Crystal, Case, Method, Remark, "N 1s core-level binding energy (CLBE, from the surface's pre-adsorption vacuum level, aligned to one measured peak) [eV]"
"clean In2O3(111) (bixbyite, space group Ia-3)", "N atom (bonded to 2 C and Hf, and to In of the surface; one of 2 alike) of intact adsorbed HfCp(NMe2)3, coverage 0.56 × 10¹⁴ cm⁻²", r²SCAN ΔSCF on r²SCAN+rVV10 geometries, "its lab check passed, but had no case like this; at best metastable, as a reacted form is lower", 403.73